compound, symmetry, experiment, functional, G-modulus [GPa], modulus of elasticity in tension [GPa], Poisson's coefficient ν, calculated density [g/cm³], B [GPa], Ranganathan–Ostoja-Starzewski anisotropy index
Sr2FeN2, C2/m, -, DFT (r2SCAN), 31.5, 80.3, 0.28, 4.70, 54.9, 1.4
U2W3Si4, P21/c, -, DFT (r2SCAN), 96.3, 245, 0.27, 12.6, 177, 0.22
AuNi9Fe2, P4/mmm, -, DFT (r2SCAN), 93.2, 243, 0.30, 10.2, 206, 0.80
SnZr4C3, P63/mmc, -, DFT (r2SCAN), 119, 289, 0.22, 6.92, 170, 0.02
C16H20MnN8O6, P-1, -, r2SCAN+rVV10, 8.3, 22.1, 0.34, 1.70, 16.1, 11
Sc6In2CN, Fm-3m, -, DFT (r2SCAN), 89.4, 211, 0.18, 4.79, 109, 0.00
Sr5Ge2N6, C2/c, -, DFT (r2SCAN), 36.0, 94.2, 0.31, 4.88, 80.4, 1.1
AlIrCoTa, F-43m, -, DFT (r2SCAN), 102, 266, 0.31, 13.3, 236, 1.0
AlMnCrC, P-3m1, -, DFT (r2SCAN), 126, 302, 0.20, 5.48, 167, 0.01
YMn2GeN, Cmcm, -, DFT (r2SCAN), 65.5, 162, 0.24, 6.31, 102, 0.24
Ni3Li5N3, P-62m, -, DFT (r2SCAN), 50.8, 127, 0.25, 3.36, 57.3, 5.1
LiPr2IrO6, P21/c, -, DFT (r2SCAN), 53.9, 140, 0.30, 7.85, 113, 0.95
CoLaCaO4, I4mm, -, r2SCAN+U, 96.2, 243, 0.26, 5.91, 171, 0.20
ordered Cs0.5Li0.5Cl, P4/nmm, -, r2SCAN+rVV10, 9.0, 23.8, 0.32, 3.16, 21.8, 5.6
theta-aluminium oxide, -, "density 3.56 g/cm³ (θ, monoclinic); Al2O3 (R-3c): Poisson's ratio 0.25 (engineering ceramic); Al2O3 (phase not stated): shear modulus 162 GPa, Young's modulus 390 GPa (fiber), bulk modulus 254 GPa (298 K, adiabatic)", DFT (r2SCAN), 113, 287, 0.27, 3.62, 204, 0.73
Pt2Ir2Ni3, C2/m, -, DFT (r2SCAN), 106, 280, 0.32, 17.1, 253, 0.71
Sn2RhSc8, Immm, -, DFT (r2SCAN), 39.8, 101, 0.27, 4.74, 73.1, 0.08
RhGaMgO4, P4122, -, DFT (r2SCAN), 72.4, 192, 0.33, 5.76, 186, 0.46
AgSrSb, P-62m, -, r2SCAN+rVV10, 30.2, 75.8, 0.26, 6.53, 51.1, 0.27
Sn2RhNi, Pnnm, -, DFT (r2SCAN), 48.5, 130, 0.34, 9.11, 135, 1.8
Bi2PdO4, P4/ncc, "density 8.9 g/cm³ (tetragonal, Bi2CuO4 type, X-ray density, X-ray diffraction)", DFT (r2SCAN), 22.4, 59.3, 0.32, 8.77, 55.0, 3.5
Al2TiSc, P4/mmm, -, DFT (r2SCAN), 56.2, 140, 0.25, 3.46, 90.2, 1.9
CuCaSr, C2/m, -, DFT (r2SCAN), 11.2, 28.6, 0.28, 3.16, 21.1, 1.0
ordered Mg0.5Zn0.5S, R3m, -, DFT (r2SCAN), 26.3, 69.9, 0.33, 3.03, 67.7, 1.1